Computed values

| Compound | Case | Theory | Remark | Result |
|---|---|---|---|---|
| bilayer of α-In2Se3-type In2Te3 (fourfold side down) in AbBcA CaAbC stacking | stacking notation starts at the bottom, capitals mark anions | rev-vdW-DF2 | not checked against measurements; rough, as the gap is nearly or fully closed; a layer's own planes slip at some shifts, so it may keep its form only by symmetry | electrostatic potential step (vacuum above minus below) -1357.0 mV; interlayer shear mode of rigid layers 10.2 cm-1; interlayer breathing mode of rigid layers 19.0 cm-1 |
| breaking of the silicon-silicon bond in SiF₃-SiH₂F (a molecular model of silicon) by the HF₂⁻ ion in water | 3 added explicit waters, c(etchant) = 1 mol/L, along the associative path | PBE0-D3(BJ)/SMD//B3LYP-D4 | this method missed its lab check; the change with temperature is unreliable | log10 of the Eyring rate per bond in s⁻¹ (80 °C, 1 mol/L of etchant) 3.2 |